Simulation summary

Within transition-state theory on rev-vdW-DF2//r2SCAN+rVV10, the reaction [C5H7O2]* + HfCp2Cl2 → Cl* + [C5H7O2]Hf(C5H5)2Cl* (HfCp2Cl2 = dichlorobis(cyclopentadienyl)hafnium) at a full inhibitor layer of acetylacetone (enol) (bound by Hacac → C5H7O2* + ½ H2; 2.7 per nm²) on clean W(110) (in-plane cell area 1.48 nm², pressure of the gas 10 Pa) (remark: not checked against measurements; an unconfirmed saddle; with estimated vibrations) is found to have a log10 of the net rate per site in s⁻¹, ignoring competing reactions (150 °C) of -23.0, a log10 of the net rate per site in s⁻¹, ignoring competing reactions (250 °C) of -19.0 and a log10 of the net rate per site in s⁻¹, ignoring competing reactions (350 °C) of -16.3.

an N vacancy near the interface of Si<sub>3</sub>N<sub>4</sub> on the polar faces of GaN (1.4 Å into GaN from interface 1, Ga-polarity (0001) face of GaN touching Si<sub>3</sub>N<sub>4</sub>, 4 bonds to Ga) was studied in HISS (remark: one site in one model; the same calculation in HSE06 missed its lab check), where its effective correlation energy U (charge +2) equals -0.16 eV, its effective correlation energy U (charge +1) equals 2.76 eV and its effective correlation energy U (charge 0) equals 0.18 eV.

Sb on N's site in wurtzite GaN (space group P63mc) (in its lowest form at each charge) was studied in r²SCAN (remark: not checked against measurements), where its transition level above valence band (+1/0) equals 0.61 eV, its pressure coefficient of the transition level's height above the valence band (+1/0) equals 4 meV/GPa and its pressure coefficient of the transition level's depth below the conduction band (+1/0) equals 32 meV/GPa.

Within B3LYP-D4/C-PCM with no outer waters, aqueous [Cu(NO2)(H2O)3] (roughly tetrahedral, singlet, ligand bound by 1 N; ligand, in any protonation state: nitrite) is found to have a bond length from Cu to the ligand's N of 1.944 Å, a shortest bond length from Cu to water of 2.098 Å and a longest bond length from Cu to water of 2.495 Å.

Within LC-ωPBE + transition-state theory with a kT/h prefactor, a trivalent silicon center bonded to one Si and two O atoms near the interface in SiO<sub>2</sub>-covered Si<sub>0.75</sub>Ge<sub>0.25</sub>(110) strained to match Si (1.4 Å into the amorphous SiO2 from interface 1, total charge 0, reaction: Si• + HF → Si-F + H) (remark: one path at one site in one model; not checked against measurements) is found to have a log10 of the zero-point-corrected forward rate per second (at 125 °C) of 4.0, a log10 of the zero-point-corrected forward rate per second (at 400 °C) of 7.9, a log10 of the zero-point-corrected reverse rate per second (at 125 °C) of -12.1 and a log10 of the zero-point-corrected reverse rate per second (at 400 °C) of -1.6.

Within r2SCAN-D4//ωB97X-D3(BJ), the gas-phase dissociative ionization e⁻ + SiF2(NMe2) → SiF(NMe2) + F⁺ + 2 e⁻ (remark: not checked against measurements) is found to have a thermochemical threshold energy at 0 K of 22.24 eV.

the (11-22) boundary between twin-related grains of WC-type TaN was studied in r²SCAN (remark: not checked against measurements), where its grain boundary energy equals 2.874 J/m² and its excess volume per area equals 0.91 Å.

Within RPBE ΔSCF on r2SCAN+rVV10 geometries, a C atom (in C3H9Si; bonded to 3 H and Si, and to Mo of the surface; one of 2 alike) of the adsorbed product of the step SiMe3(NMe2) → SiMe3* + NMe2* on clean Mo(110) (adsorbed at a surface density of 0.89 × 10¹⁴ per cm²) (remark: not checked against measurements; the product may have lower forms) is found to have a core-level C 1s binding-energy shift (relative to C bonded to 3 H and Si in gaseous SiMe3(NMe2), after adding the adsorbate-free surface's work function) of -1.20 eV.

the gas-phase reaction VOF3 → VOF2 + F was studied in CCSD(T)//PBE0-D3(BJ), where its bond dissociation enthalpy at 298 K equals 479.1 kJ/mol.

Within CCSD(T)//PBE0-D3(BJ), the gas-phase reaction cod → cyclo[CH2CHCHCH2CHCHCHCH] + H2 (cod: 1,5-cyclooctadiene) (remark: the same calculation in ωB97M-V missed its lab check on main-group barriers) is found to have an activation enthalpy at 298 K (one step) of 278.7 kJ/mol.

The band of the bend of OH bonded to two Hf (the highest in wavenumber of 3 such; one mode per cell) at the reacting site before the step O-HfCl3* + H2O → O-HfCl2(OH)* + HCl (earlier: HfCl4 binds at O-H and loses Cl as HCl) on hydroxylated monoclinic HfO2(-111), with 2.3 terminal OH and 2.3 bridging OH per nm² (1.3 nm² cell) was studied in PBEsol (remark: such values missed their lab check in r2SCAN+rVV10), where its harmonic wavenumber equals 733 cm-1.

Within scalar-relativistic r2SCAN, an isolated neutral Ge–Zr atom pair (most stable electronic state found, plus sign indicates excess positive charge on the Zr side) is found to have a dipole moment (1.3 Å apart) of 2.12 D, a dipole moment (1.4 Å apart) of 2.48 D, a dipole moment (1.5 Å apart) of 2.70 D, a dipole moment (1.6 Å apart) of 2.89 D, a dipole moment (1.8 Å apart) of 2.32 D and a dipole moment (2 Å apart) of 3.18 D.

Within r²SCAN, a Ti-for-Al substitution in Al7 N8 Sc1 (space group Cm) (ordered compound, not a random alloy, Wyckoff site 2a, 4 × N at d<sub>avg</sub> = 1.91 Å) (remark: the spin is unsure) is found to have a unpaired electrons (charge +1) of 0.0, a unpaired electrons (charge 0) of 1, a unpaired electrons (charge -1) of 2, a local moment on the Ti atom (charge 0, in its PAW sphere) of 0.82 μB and a local moment on the Ti atom (charge -1, in its PAW sphere) of 1.17 μB.

Within harmonic transition-state theory on r2SCAN+rVV10//rev-vdW-DF2, BH<sub>3</sub>* + F* -> BH<sub>2</sub>* + HF* on Ru (0001) (remark: the same calculation in rev-vdW-DF2 missed its lab check on barriers) is found to have a log10 of the forward rate constant in s⁻¹ (200 °C, per site at unit coverages) of 1.1, a log10 of the forward rate constant in s⁻¹ (300 °C, per site at unit coverages) of 3.2, a log10 of the forward rate constant in s⁻¹ (400 °C, per site at unit coverages) of 4.7 and a log10 of the backward rate constant in s⁻¹ (300 °C, per site at unit coverages) of 10.5.

Within r2SCAN+rVV10, polar o-HfO<sub>2</sub> co-doped on the cation sublattice with Lu (6.25%) and Nb (6.25%) (no applied stress, random alloy modelled by one Hf<sub>28</sub>Lu<sub>2</sub>Nb<sub>2</sub>O<sub>64</sub> SQS, single-domain, axis convention: 1 the longest axis, 3 parallel to P on the fluorite-referenced branch) (remark: not checked against measurements) is found to have an elastic constant C11 of 396 GPa, an elastic constant C22 of 409 GPa, an elastic constant C33 of 397 GPa, an elastic constant C23 of 132 GPa, an elastic constant C13 of 116 GPa and an elastic constant C12 of 152 GPa.

Within r²SCAN, wurtzite Ga0.75Sc0.25N with Y on 8.33% of the cation sites (stress-free, one quasi-random Ga32Sc12Y4N48 cell, uniform polarization reversal through the layered hexagonal structure) (remark: not checked against measurements) is found to have a switching barrier of 229.7 meV per formula unit and an energy of the reversed state relative to the start, with the dopants left in place of 8.7 meV per formula unit.